Computed values

Ca3SeTe2 (P-3m1, trigonal) was studied in DFT-r2SCAN, where its hole mass (harmonic mean over directions) equals 0.385 m_e.

rhombohedral KNbO3 (R3m, rhombohedral) (+1.5% shear strain between [11-20] and [1-100]) was studied in r2SCAN+D3(BJ)-ATM, where its static dielectric constant equals 38. In the lab, unstrained KNbO3 (perovskite, Amm2) shows a static permittivity of 700 (298 K).